Task: estimate the r2SCAN result for a (112)-oriented surface of tetragonal Fe13Co3 in P4/mmm.
Answer: surface energy σ 2.75 J/m²

Q: What does r2SCAN give for a (111)-oriented surface of tetragonal PdAu3 in I4/mmm?
A: The surface energy σ is 1.20 J/m².

Task: estimate the r2SCAN result for a (20-21)-oriented surface of hexagonal Hf2GaN in P6_3/mmc.
Answer: surface energy σ 1.82 J/m²

Task: estimate the r2SCAN result for a (20-1)-oriented surface of monoclinic sodium cyanamide in C2/m.
Answer: surface energy σ 0.37 J/m²

Task: estimate the r2SCAN result for the (110) surface of Heusler Ni2MnSb in Fm-3m.
Answer: surface energy σ 1.03 J/m²

Task: estimate the r2SCAN result for the (10-11) surface of Mg2Ga in P-62c.
Answer: surface energy σ 0.80 J/m²

Q: What does r2SCAN give for a (112)-oriented surface of orthorhombic FeNiSi in Pnma?
A: The surface energy σ is 2.00 J/m².

Q: What does r2SCAN+rVV10 give for a (0001)-oriented surface of β-disodium disulfide in P6_3/mmc?
A: The surface energy σ is 0.51 J/m².

Task: estimate the r2SCAN result for a (111)-oriented surface of orthorhombic YMn2GeC in Cmcm.
Answer: surface energy σ 1.62 J/m²

Task: estimate the r2SCAN result for the (112) surface of SrSeO4 in I41/a.
Answer: surface energy σ 0.59 J/m²

Task: estimate the r2SCAN result for a (0001)-oriented surface of rhombohedral Ti5TaOs4 in R-3m.
Answer: surface energy σ 2.69 J/m²

Task: estimate the r2SCAN result for a (112)-oriented surface of tetragonal BeAl2SiN4 in I-4.
Answer: surface energy σ 2.99 J/m²

Q: What does r2SCAN give for a (2-1-12)-oriented surface of PbSb2O6-type strontium metaantimonate in P-31m?
A: The surface energy σ is 1.08 J/m².

Task: estimate the r2SCAN result for a (100)-oriented surface of orthorhombic Ag2PbGeS4 in Ama2.
Answer: surface energy σ 0.23 J/m²

Task: estimate the r2SCAN+U result for a (111)-oriented surface of triclinic Bi2FeGaO6 in P1 (remark: may be polar).
Answer: surface energy σ 0.91 J/m²

Q: What does r2SCAN give for a (101)-oriented surface of tetragonal AgAlGeTe4 in I-4?
A: The surface energy σ is 0.37 J/m².